Simulation summary

Y3ScS4 (space group Pm-3m) | PBEsol | density of states within about 0.4 eV of the Fermi level: 0.467 states/eV per atom | shear modulus (Hill average): 48.84 GPa | Young's modulus (Hill average): 126.8 GPa | highest zone-centre vibration of the computed cell: 319.0 cm⁻¹ | energy of mixing from YS and ScS in the Fm-3m structure: 26.95 meV/atom | Poisson's ratio (Hill average): 0.297
PtCu3 (space group Pm-3m) | r2SCAN+D3(BJ)-ATM+SOC | density of states within about 0.4 eV of the Fermi level: 0.454 states/eV per atom
Co6 Ga2 V3 Zn1 (space group Immm, No. 71) | MVS | density of states within about 0.4 eV of the Fermi level: 0.602 states/eV per atom | spin polarisation near the Fermi level: 27.97 % | largest spin moment on one atom: 1.143 μB
W3TiV2C6 (space group P3m1) | PBEsol | density of states within about 0.4 eV of the Fermi level: 0.481 states/eV per atom | shear modulus (Hill average): 186.4 GPa | Young's modulus (Hill average): 473.6 GPa | elastic constant C11: 579.8 GPa | elastic constant C12: 189.0 GPa | elastic constant C13: 256.7 GPa